Q: What does DFT (r2SCAN) give for orthorhombic Cd$_2$Zn$_2$PbGeO$_8$ [Pmm2]?
A: The volume is 12.6 Å³/atom.